Crystal; Symmetry; Functional; Result; measured
ilmenite-type LiNbO3; R-3, No. 148; r2SCAN shifted to the HSE06 gap; "n(0) 2.06; electronic contribution to the dielectric constant 4.24; n(589 nm) 2.11; birefringence Δn at long wavelengths 0.239; birefringence Δn at 589 nm 0.262; Abbe no. 32"; LiNbO3 (R3c): refractive index = 2.15 (at 1300 nm), electronic permittivity = 4.5 (single crystal, at 1060 nm, square of refractive index at 1.06 um), size of the birefringence = 0.09 (single crystal, at 589 nm)
LiCd2CrF8; Cmmm, No. 65; r2SCAN+U shifted to the HSE06 gap; "n(0) 1.52; electronic contribution to the dielectric constant 2.30; n(589 nm) 1.53; birefringence Δn at long wavelengths 0.031; birefringence Δn at 589 nm 0.032; Abbe no. 67"; -
SO2ClF; Pca21, No. 29; r2SCAN+rVV10 shifted to the HSE06 gap; "n(0) 1.58; electronic contribution to the dielectric constant 2.51; n(589 nm) 1.60; birefringence Δn at long wavelengths 0.088; birefringence Δn at 589 nm 0.094; Abbe no. 59"; -
BaMo(PO4)2; P-3, No. 147; r2SCAN+U shifted to the HSE06 gap; "n(0) 1.85; electronic contribution to the dielectric constant 3.42; n(589 nm) 1.97; birefringence Δn at long wavelengths 0.016; birefringence Δn at 589 nm 0.070; energy at which direct absorption first reaches 1 per micrometre 2.14 eV"; -
SrMnOS; Cmc21, No. 36; r2SCAN shifted to the HSE06 gap; "n(0) 2.07; electronic contribution to the dielectric constant 4.28; n(589 nm) 2.15; birefringence Δn at long wavelengths 0.109; birefringence Δn at 589 nm 0.137; Abbe no. 18"; -
PuBr4; C2/c, No. 15; r2SCAN+rVV10 shifted to the HSE06 gap; "n(0) 2.14; electronic contribution to the dielectric constant 4.57; n(589 nm) 2.25; birefringence Δn at long wavelengths 0.221; birefringence Δn at 589 nm 0.295; energy at which direct absorption first reaches 1 per micrometre 1.62 eV"; -
LiSiS2; P2/m, No. 10; r2SCAN shifted to the HSE06 gap; "n(0) 2.27; electronic contribution to the dielectric constant 5.15; n(589 nm) 2.36; birefringence Δn at long wavelengths 0.217; birefringence Δn at 589 nm 0.239; Abbe no. 19"; -
Be4(P2S6)3; C2/m, No. 12; r2SCAN+rVV10 shifted to the HSE06 gap; "n(0) 2.31; electronic contribution to the dielectric constant 5.36; n(589 nm) 2.42; birefringence Δn at long wavelengths 0.182; birefringence Δn at 589 nm 0.219; Abbe no. 16"; -
K6O(SO4)2; Fm-3m, No. 225; r2SCAN shifted to the HSE06 gap; "n(0) 1.53; electronic contribution to the dielectric constant 2.34; n(589 nm) 1.55; Abbe no. 36; energy at which direct absorption first reaches 1 per micrometre 3.81 eV; theoretical onset–gap separation (E_onset − E_gap) 0.05 eV"; -
GdPS; Pnma, No. 62; r2SCAN shifted to the HSE06 gap; "n(0) 3.19; electronic contribution to the dielectric constant 10.2; n(589 nm) 3.59; birefringence Δn at long wavelengths 0.269; birefringence Δn at 589 nm 0.569; energy at which direct absorption first reaches 1 per micrometre 1.50 eV"; -
BiMnNbO5; P-1; r2SCAN+U shifted to the HSE06 gap; "n(0) 2.08; electronic contribution to the dielectric constant 4.34; n(589 nm) 2.15; birefringence Δn at long wavelengths 0.062; birefringence Δn at 589 nm 0.068; Abbe no. 23"; -
K5Ti3F14; P4/mnc, No. 128; r2SCAN+U shifted to the HSE06 gap; "n(0) 1.46; electronic contribution to the dielectric constant 2.14; n(589 nm) 1.48; birefringence Δn at long wavelengths 0.002; birefringence Δn at 589 nm 0.016; Abbe no. 22"; -